DFT results

Ru(0001) (clean surface), reaction Ir(MeCp)(chd) → Ir(chd)* + MeCp* (Ir(MeCp)(chd) = (1,3-cyclohexadiene)(methylcyclopentadienyl)iridium), A = 1.01 nm², P = 10 Pa by transition-state theory on optB88-vdW//r²SCAN+rVV10 (remark: r2SCAN+rVV10 missed its lab check on sticking probabilities; a higher saddle may lie on the way; crowded by its periodic images; the adsorbed molecule has a nearly broken bond) → Arrhenius activation energy of the reaction from the adsorbed state (250 °C) 0.19 eV, log10 of the rate constant of the reaction from the adsorbed state in s⁻¹ (250 °C) 12.5